DFT results

* BaLa2HfO6, (001) film, about 9 Å thick (on the ordered crystal's own axes), with Bi for the outermost La: r²SCAN+rVV10 electron affinity (EA) 2.33 eV
* molybdenum sulfide selenide (MoSeS) (C2/m, No. 12), free-standing 2D crystal, 1 monolayer: r²SCAN+D3(BJ) electron affinity (EA) 4.11 eV
* InAlPAs (P3m1), (11-20) surface, 4.1 Å film: GGA-PBEsol electron affinity (EA) 3.72 eV
* Sb2Se2Te (R3m, No. 160), free-standing 2D crystal, 3 monolayers: PBE+D3(BJ) (remark: doubtful) electron affinity (EA) 4.21 eV
* tantalum pentoxide (Ta2O5) (Pmmn, No. 59), (010) slab, slab thickness = 13.0 Å: PBE0@PBE (remark: doubtful: the cell's symmetry or starting geometry may have kept it from a lower structure) electron affinity (EA) 3.74 eV; vs observed: Ta2O5 (phase not stated): electron affinity 3.2 eV
* sodium manganese chloride (Na2MnCl4) (Pbam, No. 55), (010) slab, slab thickness = 12.0 Å: GGA-PBE electron affinity (EA) 3.56 eV
* yttrium scandium nitride (YScN2) (P4/mmm, No. 123), (110) slab, slab thickness = 21.3 Å: GGA-PBE electron affinity (EA) 3.16 eV
* zincblende mercury telluride, (110) slab, slab thickness = 9.4 Å: GGA-PBE electron affinity (EA) 4.34 eV; vs observed: HgTe (F-43m): electron affinity 5.5 eV
* Sc2AlN3, (10-10) film, about 8 Å thick ({211} on the underlying cubic axes): RPBE electron affinity (EA) 2.96 eV
* Hf4Se3S5 (Cm, No. 8), free-standing 2D crystal, 3 monolayers: r²SCAN+rVV10 electron affinity (EA) 5.20 eV
* InGaS3 (R32), (10-10) surface, 3.7 Å film: HSE06@PBE electron affinity (EA) 4.12 eV
* β-silicon nitride, (0001) slab, slab thickness = 5.8 Å: HSE06@PBE electron affinity (EA) 3.33 eV; vs observed: Si3N4 (amorphous): electron affinity 2.1 eV
* Al3P2As (P3m1, No. 156), (11-20) slab, slab thickness = 3.9 Å: HSE electron affinity (EA) 3.47 eV
* magnesium zinc telluride (MgZnTe2) (P3m1, No. 156), (11-20) slab, slab thickness = 6.6 Å: HSE06@PBE electron affinity (EA) 3.08 eV
* In3P2As (I-4m2, No. 119), (100) slab, slab thickness = 6.3 Å: HSE06@PBE electron affinity (EA) 4.38 eV
* strontium silver arsenide (SrAgAs) (P6_3/mmc, No. 194), (11-20) slab, slab thickness = 4.4 Å: r²SCAN electron affinity (EA) 3.01 eV